DFT results

4H-SiC (P63mc), vacancy of Si next to interstitial H, on the quasi-cubic site of Si, net spin 1 μB at charge -2 and 0 μB at charge -3 / r2SCAN + one-dimensional multiphonon theory with HSE06 coupling (remark: the carrier changes its orbital on the way; such values missed their lab check badly, and real capture can be far faster) / direct multiphonon capture cross-section at 300 K (electron capture at charge -2): 1.4e-19 cm²
baddeleyite-type hafnium oxide, vacancy–vacancy defect pair (V(O)–V(Hf)), O sublattice position coordinated by 3 Hf atoms, mean separation 2.08 Å, total spin magnetization 1 μB (charge state -1), 0 μB (charge state -2) / DD-r2SCAN + one-dimensional multiphonon theory with HSE06 coupling (remark: one charge is never the lowest (negative U); the carrier changes its orbital on the way; the host also self-traps holes; from an extrapolated curve; near or past the s-wave limit, so it only shows fast capture; such values missed their lab check badly, and real capture can be far faster) / direct multiphonon capture cross-section at 300 K (hole capture at charge -2): 1.2e-13 cm²
diamond cubic Si (Fd-3m), Pt on Si's site next to interstitial O, net spin 0 μB at charge 0 and 1 μB at charge -1 / r2SCAN + one-dimensional multiphonon theory with HSE06 coupling (remark: such values missed their lab check badly, and real capture can be far faster) / direct multiphonon capture cross-section at 300 K (electron capture at charge 0): 4.5e-16 cm²